{"formula": "amorphous InGaZnO₄ with an O vacancy, quenched at a rate of 270 K/ps", "case": "S6 (168-atom structural model)", "xc": "HISS", "remark": "a learned potential made the glass; not checked against measurements", "(+2/0) charge transition level below the conduction band minimum, between the most stable site of each charge state [eV]": 0.12}